{"formula": "RuTi", "sg": "Pm-3m", "case": "constrained to the RuAl lattice", "xc": "PET-OMat-S (machine-learned potential)", "remark": "without LO-TO splitting", "highest Γ-point phonon frequency [cm-1]": 258}
{"formula": "γ''-NbNi3", "sg": "I4/mmm", "xc": "SevenNet-l3i5 (machine-learned potential)", "ΔHf [eV atom⁻¹]": -0.30, "measured": "NbNi3 (δ): formation enthalpy = -130 kJ/mol"}
{"formula": "Mo4FeS8", "sg": "F-43m", "xc": "PET-OMat-S (machine-learned potential)", "minimum optical phonon frequency ω_min at the Γ point (imaginary modes negative) [cm-1]": 105.1}
{"formula": "GeSi5", "sg": "I-4m2", "case": "-0.5% biaxial strain in the (110) plane", "xc": "PET-MAD-S 1.6 (machine-learned potential)", "minimum optical phonon frequency ω_min at the Γ point (imaginary modes negative) [cm-1]": 121.6}